## the gas-phase protolysis RuCp2 + CH3C(O)OH → Ru(CH3C(O)O)Cp + CpH
r²SCAN-D4//ωB97X-D3(BJ) results
remark: the same calculation in ωB97M-V missed its lab check on transition metals' reaction enthalpies
ΔH_rxn at 298 K: 184.3 kJ/mol

## the gas-phase protolysis PtH(CH3)2Cp + H2 → PtH2(CH3)Cp + CH4
ωB97M-V//ωB97X-D3(BJ) results
remark: this method missed its lab check on transition metals' reaction enthalpies
ΔH_rxn at 298 K: -80.1 kJ/mol
Gibbs free energy change for the reaction at 100 °C and 1 bar: -85.5 kJ/mol
Gibbs free energy change for the reaction at 200 °C and 1 bar: -86.6 kJ/mol
Gibbs free energy change for the reaction at 300 °C and 1 bar: -87.5 kJ/mol
Gibbs free energy change for the reaction at 400 °C and 1 bar: -88.0 kJ/mol

## exchange reaction InHF2(g) + AlH3(g) → InH2F(g) + AlH2F(g)
PW6B95-D3(BJ)//ωB97X-D3(BJ) results
remark: not checked against measurements
ΔH_rxn at 298 K: -133.2 kJ/mol

## gas-phase proton-transfer reaction SiCl4 + PH3 → PH2SiCl3 + HCl
ωB97M-V//ωB97X-D3(BJ) results
ΔH_rxn at 298 K: 67.0 kJ/mol
Gibbs free energy change for the reaction at 100 °C and 1 bar: 60.7 kJ/mol
Gibbs free energy change for the reaction at 200 °C and 1 bar: 58.9 kJ/mol
Gibbs free energy change for the reaction at 300 °C and 1 bar: 56.9 kJ/mol
Gibbs free energy change for the reaction at 400 °C and 1 bar: 54.9 kJ/mol

## the gas-phase abstraction Co(Me-amd)2 + H → Co(CH3NC(CH2)NCH3)(Me-amd) + H2, Me-amd: N,N'-dimethylacetamidinate
r²SCAN-D4//ωB97X-D3(BJ) results
remark: the same calculation in ωB97M-V missed its lab check on transition metals' reaction enthalpies; a ground state's spin is unsure
ΔH_rxn at 298 K: -42.1 kJ/mol

## the gas-phase protolysis TaBr5 + HN(CH3)2 → Ta(N(CH3)2)Br4 + HBr
ωB97M-V//ωB97X-D3(BJ) results
remark: this method missed its lab check on transition metals' reaction enthalpies
ΔH_rxn at 298 K: -6.7 kJ/mol
Gibbs free energy change for the reaction at 100 °C and 1 bar: -4.1 kJ/mol
Gibbs free energy change for the reaction at 200 °C and 1 bar: -3.3 kJ/mol
Gibbs free energy change for the reaction at 300 °C and 1 bar: -2.7 kJ/mol
Gibbs free energy change for the reaction at 400 °C and 1 bar: -2.2 kJ/mol

## the gas-phase oxidative addition Mo(C6H6)(CO)2 + SiH2Cl2 → Mo(SiH2Cl)(C6H6)Cl(CO)2
r²SCAN-D4//ωB97X-D3(BJ) results
remark: the same calculation in ωB97M-V missed its lab check on transition metals' reaction enthalpies; the path may end in a higher isomer of the product
ΔH_rxn at 298 K: -101.7 kJ/mol

## vapor-phase conversion of Ga(C2H5)3 and NH2 into Ga(CH3CH)(C2H5)2 and NH3 by an abstraction mechanism
ωB97M-V//ωB97X-D3(BJ) results
ΔH_rxn at 298 K: -56.0 kJ/mol
Gibbs free energy change for the reaction at 100 °C and 1 bar: -59.3 kJ/mol
Gibbs free energy change for the reaction at 200 °C and 1 bar: -60.3 kJ/mol
Gibbs free energy change for the reaction at 300 °C and 1 bar: -61.2 kJ/mol
Gibbs free energy change for the reaction at 400 °C and 1 bar: -62.2 kJ/mol

## exchange reaction W(CH3)3F3(g) + Al(CH3)3(g) → W(CH3)4F2(g) + Al(CH3)2F(g)
ωB97M-V//ωB97X-D3(BJ) results
remark: not checked against measurements
ΔH_rxn at 298 K: -47.7 kJ/mol
Gibbs free energy change for the reaction at 100 °C and 1 bar: -46.3 kJ/mol
Gibbs free energy change for the reaction at 200 °C and 1 bar: -46.1 kJ/mol
Gibbs free energy change for the reaction at 300 °C and 1 bar: -46.0 kJ/mol
Gibbs free energy change for the reaction at 400 °C and 1 bar: -45.8 kJ/mol

## gas-phase ligand exchange Ru(acac)2(CO)2 + AlH3 → RuH(acac)(CO)2 + AlH2(acac), acac: acetylacetonate
r²SCAN-D4//ωB97X-D3(BJ) results
remark: not checked against measurements
ΔH_rxn at 298 K: -196.7 kJ/mol

## the gas-phase ligand exchange MoOCl3 + SiH2Cl2 → MoH(O)Cl2 + SiHCl3
PW6B95-D3(BJ)//ωB97X-D3(BJ) results
remark: not checked against measurements
ΔH_rxn at 298 K: -2.3 kJ/mol

## gas-phase proton-transfer reaction Ta(OH)3F2 + H2O → Ta(OH)4F + HF
r²SCAN-D4//ωB97X-D3(BJ) results
remark: the same calculation in ωB97M-V missed its lab check on transition metals' reaction enthalpies
ΔH_rxn at 298 K: 41.1 kJ/mol

## oxidative addition reaction Pt(CH3)2(CO) + SiH2Cl2 → PtH(SiHCl2)(CH3)2(CO) in the gas phase
PW6B95-D3(BJ)//ωB97X-D3(BJ) results
remark: the same calculation in ωB97M-V missed its lab check on transition metals' reaction enthalpies; the bond is only partly broken in the product
ΔH_rxn at 298 K: -80.3 kJ/mol

## the gas-phase ligand exchange RuHF4 + BH3 → RuH2F3 + BH2F
PBE0-D3(BJ)//ωB97X-D3(BJ) results
remark: not checked against measurements; a species has a lower, rearranged form; a species is a high-lying doublet, not what would really form
ΔH_rxn at 298 K: -48.8 kJ/mol

## exchange reaction WH3Cl3(g) + BH3(g) → WH4Cl2(g) + BH2Cl(g)
r²SCAN-D4//ωB97X-D3(BJ) results
remark: not checked against measurements
ΔH_rxn at 298 K: 12.0 kJ/mol

## gas-phase reaction WCl5 + Si(OSiH3)3 → WCl4 + SiCl(OSiH3)3, second reactant: a molecular model of an E′ centre, which is a threefold Si with an unpaired electron; surface modeled: silica
r²SCAN-D4//ωB97X-D3(BJ) results
remark: not checked against measurements; strong spin-orbit coupling is left out
ΔH_rxn at 298 K: -215.8 kJ/mol

## the gas-phase protolysis TaH3Cp2 + PH3 → TaH3(PH2)Cp + CpH
ωB97M-V//ωB97X-D3(BJ) results
remark: this method missed its lab check on transition metals' reaction enthalpies
ΔH_rxn at 298 K: 211.0 kJ/mol
Gibbs free energy change for the reaction at 100 °C and 1 bar: 192.7 kJ/mol
Gibbs free energy change for the reaction at 200 °C and 1 bar: 187.6 kJ/mol
Gibbs free energy change for the reaction at 300 °C and 1 bar: 182.5 kJ/mol
Gibbs free energy change for the reaction at 400 °C and 1 bar: 177.4 kJ/mol

## exchange reaction TiHF3(g) + BH3(g) → TiH2F2(g) + BH2F(g)
r²SCAN-D4//ωB97X-D3(BJ) results
remark: not checked against measurements
ΔH_rxn at 298 K: 78.5 kJ/mol

## oxidative addition reaction Ir(CH2CHCH2)(CO)3 + CH3OH → IrH(CH2CHCH2)(CH3O)(CO)3 in the gas phase
PW6B95-D3(BJ)//ωB97X-D3(BJ) results
remark: the same calculation in ωB97M-V missed its lab check on transition metals' reaction enthalpies
ΔH_rxn at 298 K: 69.6 kJ/mol

## the gas-phase ligand exchange RuOF4 + SiH(CH3)3 → RuH(O)F3 + SiF(CH3)3
ωB97M-V//ωB97X-D3(BJ) results
remark: not checked against measurements; a species has a lower, rearranged form
ΔH_rxn at 298 K: -197.3 kJ/mol
Gibbs free energy change for the reaction at 100 °C and 1 bar: -203.4 kJ/mol
Gibbs free energy change for the reaction at 200 °C and 1 bar: -205.1 kJ/mol
Gibbs free energy change for the reaction at 300 °C and 1 bar: -206.8 kJ/mol
Gibbs free energy change for the reaction at 400 °C and 1 bar: -208.4 kJ/mol

## the gas-phase oxidative addition MoHCp(CO)2 + CH4 → MoH2(CH3)Cp(CO)2
PW6B95-D3(BJ)//ωB97X-D3(BJ) results
remark: the same calculation in ωB97M-V missed its lab check on transition metals' reaction enthalpies; the path may end in a higher isomer of the product
ΔH_rxn at 298 K: 0.1 kJ/mol

## gas-phase proton-transfer reaction InF3 + PH3 → In(PH2)F2 + HF
PW6B95-D3(BJ)//ωB97X-D3(BJ) results
ΔH_rxn at 298 K: -38.6 kJ/mol

## gas-phase ligand exchange Rh(EtCp)(chd) + AlCl3 → Rh(chd)Cl + Al(EtCp)Cl2, chd: 1,3-cyclohexadiene
ωB97M-V//ωB97X-D3(BJ) results
remark: not checked against measurements
ΔH_rxn at 298 K: 138.6 kJ/mol
Gibbs free energy change for the reaction at 100 °C and 1 bar: 128.4 kJ/mol
Gibbs free energy change for the reaction at 200 °C and 1 bar: 126.1 kJ/mol
Gibbs free energy change for the reaction at 300 °C and 1 bar: 123.7 kJ/mol
Gibbs free energy change for the reaction at 400 °C and 1 bar: 121.5 kJ/mol

## exchange reaction SiHCl2CH3(g) + Al(CH3)3(g) → SiHCl(CH3)2(g) + Al(CH3)2Cl(g)
PW6B95-D3(BJ)//ωB97X-D3(BJ) results
remark: not checked against measurements
ΔH_rxn at 298 K: -79.7 kJ/mol

## gas-phase oxidative addition of HI to Cu(acac) to give CuH(acac)I, acac: acetylacetonate
PW6B95-D3(BJ)//ωB97X-D3(BJ) results
remark: the same calculation in ωB97M-V missed its lab check on transition metals' reaction enthalpies; a species has a lower, rearranged form; a species is a high-lying triplet, not what would really form
ΔH_rxn at 298 K: 77.1 kJ/mol

## gas-phase proton-transfer reaction TiF4 + CH3SH → Ti(CH3S)F3 + HF
PW6B95-D3(BJ)//ωB97X-D3(BJ) results
remark: the same calculation in ωB97M-V missed its lab check on transition metals' reaction enthalpies
ΔH_rxn at 298 K: 74.8 kJ/mol

## gas-phase ligand exchange SiH2(CH3)[N(CH3)2] + SiH4 ⟶ SiH3N(CH3)2 + SiH3CH3
r²SCAN-D4//ωB97X-D3(BJ) results
remark: not checked against measurements
ΔH_rxn at 298 K: 6.2 kJ/mol

## the gas-phase protolysis Ga(OH)2F + H2O → Ga(OH)3 + HF
PBE0-D3(BJ)//ωB97X-D3(BJ) results
ΔH_rxn at 298 K: 25.6 kJ/mol

## silylation channel of the gas-phase MoF5 + SiH2Cl2 reaction leading to Mo(SiHCl2)F4 + HF
ωB97M-V//ωB97X-D3(BJ) results
remark: not checked against measurements
ΔH_rxn at 298 K: 71.3 kJ/mol
Gibbs free energy change for the reaction at 100 °C and 1 bar: 77.7 kJ/mol
Gibbs free energy change for the reaction at 200 °C and 1 bar: 79.8 kJ/mol
Gibbs free energy change for the reaction at 300 °C and 1 bar: 81.9 kJ/mol
Gibbs free energy change for the reaction at 400 °C and 1 bar: 84.0 kJ/mol

## exchange reaction TaH2Br3(g) + BH3(g) → TaH3Br2(g) + BH2Br(g)
r²SCAN-D4//ωB97X-D3(BJ) results
remark: not checked against measurements
ΔH_rxn at 298 K: 71.0 kJ/mol

## gas-phase insertion Ti(CH3)2Cp2 + SiCl2 → Ti(SiCl2CH3)(CH3)Cp2
r²SCAN-D4//ωB97X-D3(BJ) results
remark: the same calculation in ωB97M-V missed its lab check on transition metals' reaction enthalpies
ΔH_rxn at 298 K: -242.5 kJ/mol

## gas-phase silylation Co(Me-amd)2 + Si2H6 → Co(Me-amd)(SiH3) + SiH3N(C(CH3)(NCH3))(CH3), Me-amd: N,N'-dimethylacetamidinate
PW6B95-D3(BJ)//ωB97X-D3(BJ) results
remark: not checked against measurements
ΔH_rxn at 298 K: 67.1 kJ/mol